tantalum carbide (TaC) in Fm-3m, No. 225, free-standing 1.04 nm diameter [110] nanowire, Ta12C12 per period, 24 atoms in total by r²SCAN -> fraction of bulk bonds broken in the ideal cut (bond cutoff 2.68 Å) 21 %, fraction of atoms with CN < CN_bulk in the ideal bulk-truncated structure 58 %